DFT results

monoclinic InAl$_7$N$_8$ [No. 8], Mo$_{\mathrm{i}}$ center, ordered alloy
functional: r2SCAN with HSE06 band edges
remark: a lower state may be missing; a further charge may be stable
highest stable charge: 4 e
lowest stable charge: 0.00 e

rutile TiO2 [P42/mnm], Sc on Ti's site
functional: DD-RSH-CAM
remark: this method missed its lab check
highest stable charge: 1 e
lowest stable charge: -1 e

3R-MoS2 [R3m], interstitial Co
functional: DD-RSH-CAM
remark: a lower state may be missing; a further charge may be stable; this method missed its lab check
highest stable charge: 2 e
lowest stable charge: 0.00 e

β-silicon nitride, O$_{\mathrm{N}}$ center, substitutional on Wyckoff letter c (multiplicity 2), silicon coordination number 3, mean neighbour distance 1.73 Å
functional: DD-RSH-CAM
remark: this method missed its lab check
highest stable charge: 1 e
lowest stable charge: -1 e

α-stannous oxide [No. 129], Sb$_{\mathrm{Sn}}$ center
functional: r2SCAN+rVV10 with HSE06 band edges
remark: a further charge may be stable; this method missed its lab check
highest stable charge: 1 e
lowest stable charge: 0.00 e

tetragonal GeSi$_3$ [No. 115], Te$_{\mathrm{Ge}}$ center, ordered alloy
functional: DFT-HSE06
remark: a further charge may be stable; this method missed its lab check
highest stable charge: 2 e
lowest stable charge: 0.00 e

wurtzite cadmium selenide [No. 186], N$_{\mathrm{i}}$ center
functional: r2SCAN+rVV10 with HSE06 band edges
remark: a lower state may be missing
highest stable charge: 1 e

α-quartz germania, Zn$_{\mathrm{i}}$ center
functional: DD-RSH-CAM
remark: a further charge may be stable; a lower state may be missing; this method missed its lab check
highest stable charge: 2 e
lowest stable charge: 0.00 e